DFT results

- TaB2 [P6/mmm], H_{i} migration, at the energy maximum along the (001) in-plane migration path, H 2-fold coordinated by B: r2SCAN meta-GGA (remark: the real crystal is probably full of vacancies, unlike this ideal one) minimum H-B distance 1.34 Å, shortest distance from H to any B site of the undistorted host lattice 1.23 Å, jump length λ of the hydrogen atom 1.15 Å
- bare amorphous InGaZnO4, surface O atom (bonded to Ga, and to Si of the adsorbate; 0.5 Å above the adsorbate-free surface's top heavy atom) beside reacted SiH2Cl2 (split into ClH2Si (on O and Zn) and Cl (on Ga)), coverage 0.86 per nm²: r2SCAN on r2SCAN+rVV10 geometries (remark: one small patch, and a learned potential made the glass; other products may be lower) net Bader charge of the oxygen atom in the ground state -1.47 e, Bader charge on core-ionised O, counting the hole's positive charge -0.84 e
- RuSi [Pm-3m], disorder due to antisite defects, long-range atomic order 0.51, ordered limit 1, random limit 0: DFT (PBEsol) (remark: the lattice partly rebuilt itself on relaxing; a cell changed shape, which a film might not allow) Fermi-level DOS per atom 0.44 states/(eV atom), E − E_perfect per atom 0.329 eV per atom
- the aqueous equilibrium [B(OH)3] + HF ⇌ [BF(OH)2] + H2O: ωB97M-V/SMD//B3LYP-D4 with no outer waters (remark: not checked against measurements, and ωB97M-V/SMD's mean absolute error on binding constants is 8.1 log units) decimal logarithm of the equilibrium constant K at 25 °C 2.5, ΔG° of reaction at 25 °C -14.5 kJ mol⁻¹
- NCCHO/Cu(111) adsorption system: r2SCAN+rVV10//rev-vdW-DF2 (remark: the same calculation in rev-vdW-DF2 missed its lab check on binding energies) Gibbs free energy change on adsorption (harmonic) at 200 °C and 10 Pa 0.14 eV, Gibbs free energy change on adsorption (harmonic) at 300 °C and 10 Pa 0.39 eV, Gibbs free energy change on adsorption (harmonic) at 400 °C and 10 Pa 0.65 eV
- MoO2(C6H6O7)(OH)⁻ (aq), octahedral, singlet, ligand bound by 1 alcohol O and 2 carboxyl O, protonated at carboxyl O ×2; ligand, in any protonation state: citrate: B3LYP-D4/C-PCM with 12 explicit outer waters mean bond length from Mo to the ligand's alcohol O 1.966 Å, avg. d(Mo–O_carboxyl) 2.292 Å, d_avg(Mo=O) 1.714 Å, mean Mo–OH bond distance 1.921 Å, total number of HBs donated to the outer solvating waters 2, number of HOH···solute hydrogen bonds from the outer waters 7
- Si0.5Ge0.5(100)-(2×1), with one Cl on each dimer atom, etch step (*Si)2GeCl2 + Cl(g) → (*Si)GeCl3 + *Si• (Cl• breaking the Ge-Si back bond, from the Ge side; once the site has reacted with 1 Cl2), initial bond lengths at one Ge site: Ge–Cl 2.14 and 2.24 Å, Ge–Si 2.37 and 2.46 Å, cell area 1.22 nm²: RPBE//r2SCAN+rVV10 (remark: not checked against measurements; includes the strain of a crowded layer; one random arrangement of the alloy; the path was followed in a higher electronic state; without the halogen atom's spin-orbit coupling) energy of the product relative to the separated reactants -1.37 eV
- loss of one H atom from adsorbed CH2OH to the surface, forming HCHO* and H*, on Al-terminated Al3Ta(110): rev-vdW-DF2 (remark: this method missed its lab check) transition-state energy relative to the adsorbed reactant 0.59 eV
- gas-phase reaction BMe2(NHtBu) → BMe2(NH2) + Me2C=CH2: ωB97M-V//PBE0-D3(BJ) (remark: not checked against measurements) single-step barrier height in enthalpy at 298 K 334.1 kJ mol⁻¹, one-step activation free energy at 298 K and 1 bar 330 kJ mol⁻¹, one-step activation free energy at 500 K and 1 bar 328 kJ mol⁻¹, one-step activation free energy at 700 K and 1 bar 326 kJ mol⁻¹
- substrate-free ZrO2 film with a thickness of 6 cation layers, cut parallel to the (001) plane of the polar Pca21 crystal, polar axis c, with 2 × (OH⁻ added on the positive face and H⁺ added on the negative face) per 27 Å² cell, faces named by its polarization as cut: PBEsol on r2SCAN+rVV10 geometries (remark: not checked against measurements; the film left that phase as it relaxed, and what it became depends on the search) surface excess energy per unit area relative to the parent crystal and gaseous H2O at 0 K, averaged over both sides 0.211 J m⁻², relative energy (references: bulk monoclinic P21/c and free H2O, 0 K) 110.8 meV per cation
- ferroelectric Pca2_1 Hf0.5Zr0.5O2(001) film sandwiched between Re(0001) electrodes under short-circuit conditions, 8 cation planes thick, ordered alloy, hcp Re strained to fit the film, abrupt single-domain model, polarization counted from cubic fluorite, at the interface that the polarization points toward: r2SCAN+rVV10 (remark: not checked against measurements; the electrode is strained by up to 5.5%) interface distance d from the film's terminal cations to the electrode's first atomic layer 2.57 Å, interface-plane rumpling on the electrode side 0.08 Å, areal charge density σ of the nearer electrode half from Bader analysis -1.10 e/nm², avg. Bader charge, outermost film O -1.24 e, maximum height of the film's O atoms above its outermost cation plane 0.40 Å
- clean (0001) surface of ruthenium, RuO4 adsorbed on a full inhibitor layer of benzotriazole (bound by benzotriazole → C6H5N3*; 1.9 per nm²), less one molecule per cell,, 1.57 nm² surface unit cell: r2SCAN+rVV10 (remark: not checked against measurements) adsorption energy for molecular (undissociated) adsorption, negative if favorable -4.45 eV
- threefold-coordinated Si atom with three O neighbors and a dangling bond in the vicinity of the nitrided-SiO2/Si(110) interface, 6.1 Å into the a-SiO2 from interface 1: TASK (remark: one site in one model; one charge is only metastable; the same calculation in HSE06 missed its lab check) 0/-1 trap level above the silicon valence band edge 2.01 eV
- an isolated pair of neutral Lu and Tl atoms, lowest electronic state found, classical scattering by the repulsive part of the potential, Tl striking Lu at rest, by laboratory energy: scalar-relativistic r2SCAN (remark: not checked against measurements) nuclear contribution to the stopping cross section at 217 eV 623 eV Å², nuclear contribution to the stopping cross section at 650 eV 1210 eV Å², nuclear contribution to the stopping cross section at 2168 eV 2390 eV Å², nuclear contribution to the stopping cross section at 6504 eV 4210 eV Å²
- aqueous cleavage of the Si-O bond of SiF-O at a corner of the cage Si4O6, whose other corners bear H (a cluster model of SiO2) by HF2⁻, explicit solvation by 3 further H2O, 1 mol/L etchant, second pathway other than the lowest identified, proceeding associatively: ωB97M-V/SMD//B3LYP-D4 (remark: this method missed its lab check) largest free energy barrier at 25 °C measured from the reactants or any preceding minimum 33.2 kJ mol⁻¹
- yttrium-doped wurtzite AlN (25% of cation sites) with dopants filling consecutive basal planes in turn, unstrained Al36Y12N48 supercell: r2SCAN+rVV10 (remark: this method missed its lab check; the cell is held, and may deform if free) high-frequency dielectric constant perpendicular to the c axis 5.41, ε∞ (E ∥ c) 4.96
- SiMe2(NMe2)2 adsorbed on W(110), with half a layer of O in threefold hollows (2×1), intact molecule, surface coverage 0.88 nm^-2: rev-vdW-DF2 shortest N_ads–W_surf bond distance 2.40 Å
- electron-impact fragmentation of CHFI2 gas into the cation CFI2⁺ and the atomic anion H⁻: B2GP-PLYP-D3(BJ)//ωB97X-D3(BJ) (remark: not checked against measurements) E_th (thermochemical, 0 K) 11.02 eV
- Si(100)-(2×1), with one H on each dimer atom, SiHCl3 adsorbed, 1.18 nm² cell: rev-vdW-DF2//r2SCAN+rVV10 (remark: not checked against measurements) adsorption energy for molecular (undissociated) adsorption, negative if favorable -0.31 eV
- N on O's site with added F near the interface of amorphous SiO2 on amorphous InGaZnO4 (model 2), 3.5 Å into the amorphous InGaZnO4 from interface 1: TASK (remark: one site in one model; shallow levels aren't counted; includes a wider rearrangement of the stack) equilibrium trap charge state with E_F at E_v of a-InGaZnO4 4 e, defect charge state with the Fermi level at the conduction band edge of amorphous InGaZnO4 -2 e
- gaseous SnOF2, name: difluorooxotin: ωB97M-V//ωB97X-D3(BJ) energy change of the cation on relaxation from the neutral geometry -0.39 eV, anion energy change on optimisation from the neutral molecule's geometry -1.30 eV
- gas-phase reaction WI → W + I: PBE0-D3(BJ) (remark: a ground state's spin is unsure) bond dissociation enthalpy, ΔH_298 275.2 kJ mol⁻¹, reaction entropy at 298 K and 1 bar 86 J/(mol K)
- N_O in amorphous In-Ga-Zn-O (In:Ga:Zn = 1:3:2), n-type limit (E_F at the CBM), chemical potentials set by ½N2 and ½O2, original first shell of the O site: Ga at 1.89 Å, Zn at 1.99, 1.99 and 2.00 Å: HSE06 hybrid DFT (remark: a learned potential made the glass; not checked against measurements, and a related check on crystals missed; one site in one model) defect formation energy, q = +1 5.73 eV, defect formation energy, q = -1 3.87 eV
- NH2/t-WSi2(112) (Si-terminated): r2SCAN+rVV10//rev-vdW-DF2 (remark: the same calculation in rev-vdW-DF2 missed its lab check) formation energy referenced to gas-phase NH3 and H2 -1.18 eV
- Nb [Im-3m], Cu_{i} migration: r2SCAN meta-GGA Bader atomic charge of copper in the transition-state configuration -1.12 e, Cu magnetic moment at the saddle point 0.0 μB, relaxation volume ΔV_rel at the transition state 19.3 Å3, shortest Cu-Nb interatomic distance at the saddle point 2.29 Å
- the gas-phase dissociative ionization e⁻ + MoCpH(CO)3 → MoCpH(CO)2 + CO⁺ + 2 e⁻: PBE0-D3(BJ)//ωB97X-D3(BJ) (remark: not checked against measurements; a ground state's spin is unsure) E_th (thermochemical, 0 K) 16.33 eV
- gas-phase dissociation Rh(Me-amd)(C2H4)2⁻ → Rh(Me-amd)(C2H4)⁻ + C2H4, Me-amd: N,N'-dimethylacetamidinato: ωB97M-V//ωB97X-D3(BJ) (remark: not checked against measurements) reaction energy for dissociation at 0 K 0.89 eV
- Si–Si bond cleavage by water in the Si cluster model SiH2(OH)-SiH2SiH3 in the aqueous phase, direct mechanism in pure water, no adduct, 3 extra explicit H2O: ωB97M-V/C-PCM//B3LYP-D4 (remark: this method missed its lab check) Gibbs free energy of the reactant complex relative to the separated reactants at 25 °C 16.1 kJ mol⁻¹, Gibbs energy of activation Δ‡G at 25 °C for step 1 (silicon–oxygen bond formation, silicon–silicon bond cleavage and hydrogen transfer) referenced to the separated reactants 102.3 kJ mol⁻¹, Gibbs free energy of the intermediate (bond cleaved, new group on the central atom) relative to the separated reactants at 25 °C 79.5 kJ mol⁻¹, ΔG(TS2, 2 H transfers) vs. separated reactants at 25 °C 82.5 kJ mol⁻¹, G_rel of the product complex (25 °C, reference: infinitely separated reactants) -86.1 kJ mol⁻¹
- CHCHCCH adsorbed on the Si-terminated (10-11) surface of hexagonal MoSi2: optB88-vdW//rev-vdW-DF2 (remark: the same calculation in rev-vdW-DF2 missed its lab check) formation energy referenced to gas-phase CH4 and H2 3.94 eV
- gaseous ZrPhCl3⁺, doublet, cation of: trichloro(phenyl)zirconium: ωB97X-D3(BJ) centre-to-ligand Zr–C distance 2.354 Å, centre-to-ligand Zr–Cl distance 2.282 Å, θ_min(C–Zr–Cl) 105 deg, ∠(C–Zr–Cl)_max 106 deg, smallest ∠(Cl–Zr–Cl) 113 deg, largest Cl–Zr–Cl bond angle 114 deg
- amorphous MoO3 with 4.1 OH per nm² (a model of molybdenum's native oxide), reaction Ru(dmbd)(CO)3 → Ru(dmbd)(CO)2* + CO (Ru(dmbd)(CO)3 = tricarbonyl(2,3-dimethylbutadiene)ruthenium), 1.46 nm² cell: HSE06-D3(BJ)//r2SCAN+rVV10 (remark: r2SCAN+rVV10 missed its lab check on barriers; an approximate top, which may be no true saddle; an electron probably moves on adsorption; its electronic state is in doubt; one patch of a glass that a learned potential made) surface reaction barrier starting from the adsorbed state 1.13 eV
- amorphous Si3N4 with 4.3 NH2 and 4.3 NH per nm², reaction N-H* + Hf(NMe2)4 → N-Hf(NMe2)3* + HNMe2 (Hf(NMe2)4 = tetrakis(dimethylamido)hafnium) at a full inhibitor layer of butylamine (bound by BuNH2 → C4H11N*; 1.7 per nm²), 1.16 nm² cell: r2SCAN+rVV10 (remark: not checked against measurements; its edge-sharing tetrahedra may be unusually reactive; one patch of a glass that a learned potential made; the reference layer relaxed to a lower form; the slab has a lower form) transition-state level, with the zero of energy at the separated reactants -0.80 eV, surface reaction barrier starting from the adsorbed state 0.41 eV, inhibitor-induced shift in transition-state energy (inhibited minus uninhibited surface, each at its best site) 0.11 eV, ΔE, separated reactants → adsorbed products -1.45 eV, overall reaction energy, separated reactants to separated products -1.01 eV